Calculated properties

The point defect O_i in monoclinic HfO2 (charge +1, spin 1/2, about C1 symmetry, nucleus: Hf with 8 O at 2.08 to 2.28 Å, 2.17 Å from the atom with the most spin) was studied in HSE06 hybrid DFT (remark: the isotropic part lacks core polarization), where its smallest-magnitude principal value of the ¹⁷⁷Hf hyperfine tensor equals -15.9 MHz, its hafnium-177 hyperfine interaction tensor eigenvalue with the middle absolute value equals -16.6 MHz and its largest-magnitude principal value of the ¹⁷⁷Hf hyperfine tensor equals -17.6 MHz.